Simulation summary

D019 MoCo3 (P63/mmc), Ir substituting for Mo, 1 in 6 | PBEsol+DMFT | largest lasting moment of a d shell in the paramagnet 0.327 μB | largest instantaneous moment of a d shell 1.776 μB
RuCrO4 (Cmmm) | DFT-r2SCAN | largest spin moment on one atom 2.049 μB
Ca4In2O(001) surface (I4_1/amd), 6.8 Å film | HISS (remark: doubtful) | density of states within about 0.2 eV of the Fermi level 0.534 states/eV per atom
β-lead monoxide (Pbcm) | r²SCAN+D3(BJ) | mean electron effective mass 0.34 electron masses
Zr3Ti3NiSb2 (P31m), Sb_Ti[0] center, 27-atom cell | DFT-r2SCAN | density of states within about 0.4 eV of the Fermi level 0.795 states/eV per atom
RbBaBr3 (Pmmn), Cs_Rb center, 1 in 6 | PET-OMat-S (machine-learned potential) | substitution energy -0.16 eV
strontium polonide(110) surface (Fm-3m), 11.9 Å film | DFT-HSE06 | electron affinity 2.70 eV
WNi2 (P6/mmm) | BEEF-vdW | elastic constant C13 121.5 GPa | elastic constant C33 519.1 GPa | elastic constant C44 62.49 GPa | Poisson's ratio (Hill average) 0.325 | longitudinal speed of sound in a polycrystal 5.292 km/s | transverse speed of sound in a polycrystal 2.696 km/s
Ti5Cu3 (Im-3m) | mBEEF | calculated band gap 0.00 eV
orthorhombic bismuth fluoride(100) surface, 16.3 Å film | HSE12s | calculated smallest direct gap 6.003 eV
Mg2MnSe3 (Imm2), (100) surface, 6.3 Å film | DFT (LDA) (remark: not the ground state) | net magnetic moment 0.83 μB per atom
WMnFe4 (F-43m) | PBEsol+DMFT | largest lasting moment of a d shell in the paramagnet 3.393 μB | largest instantaneous moment of a d shell 3.600 μB
Ti3MoRh2 (P-3m1) | DFT-PBEsol | calculated band gap 0.00 eV
nickel trifluoride(11-20) surface (R-3), 9.6 Å film | DFT-PBEsol | net magnetic moment 0.25 μB per atom
TiMnS4 (P2/m) | DFT-HSE06 | largest spin moment on one atom 3.351 μB
K2BeO2 (P21/c), Cl substituting for O (next to 1 Be), 1 in 16 | DFT-PBEsol | lattice constant a 7.207 Å | lattice constant b 5.890 Å | lattice constant c 10.52 Å | mean distance from the doped site to its nearest neighbour 2.046 Å | change in volume per atom 8.987 %
In2Al3P5 (C2), Sn_In center, 1 in 6 | DFT-HSE06 | calculated widest gap near the Fermi level 2.107 eV | calculated gap between filled and empty levels 0.000 eV
InGaSSe (P2/m), Mg_In center, 1 in 8 | DFT (LDA) (remark: doubtful: it includes the strain energy of another functional's geometry) | substitution energy -0.16 eV
HfZrSe2Te2 (Pm), freestanding sheet, 2 layers | HSE06+D3(BJ) | calculated smallest direct gap 0.379 eV
TiNb2Ru6Al3(001) surface (Immm), 12.9 Å film | DFT-HSE06 | calculated band gap 0.00 eV
Cr2Nb2C3Si (P3m1), Sn substituting for Si (12-fold site), 16.7% Sn | r²SCAN+rVV10 | density of states within about 0.4 eV of the Fermi level 0.439 states/eV per atom | spin polarisation near the Fermi level 25.63 % | net spin moment of the cell 25.53 μB | largest spin moment on one atom 2.168 μB
CoNiCu4(11-20) surface (R-3m), 3.8 Å film | DFT-r2SCAN (remark: doubtful: it includes the strain energy of another functional's geometry) | surface energy 1.37 J/m²
Ti2Sn6S2AsSe13 (Cm) | r²SCAN+D3(BJ) | density of states within about 0.4 eV of the Fermi level 0.223 states/eV per atom
Y3PdAg2(11-20) surface (P-3m1), 7.5 Å film | DFT-r2SCAN | density of states within about 0.2 eV of the Fermi level 0.846 states/eV per atom